## Sc₃Pt₄Ga₄ (No. 71)
r²SCAN results
imaginary part of the interband dielectric function at 0.5 eV: 94
imaginary part of the interband dielectric function at 0.75 eV: 64
imaginary part of the interband dielectric function at 1 eV: 34
imaginary part of the interband dielectric function at 1.25 eV: 28
imaginary part of the interband dielectric function at 1.5 eV: 24
imaginary part of the interband dielectric function at 2 eV: 17